An Ag-on-Pd substitution in Ca2PtPd in P4/mmm (1 out of 8) was studied in LDA (VWN), where its density of states within about 0.4 eV of the Fermi level equals 0.289 states/eV per atom.

Within HSE06 hybrid DFT, a Ba-on-Sr substitution (3-fold site) in Sr5Pd2In in Fmmm (1 out of 20) is found to have a density of states within about 0.4 eV of the Fermi level of 0.441 states/eV per atom.